Calculated properties

* the reaction Cu(dmap)* + H* → Cu* + Hdmap* on Cu(111), Hdmap: 1-dimethylamino-2-propanol, dmap: 1-dimethylamino-2-propoxide: RPBE//rev-vdW-DF2 (remark: the saddle is only one stage's, and another may be higher; DFT didn't follow the whole path) activation barrier from the separately adsorbed reactants 0.57 eV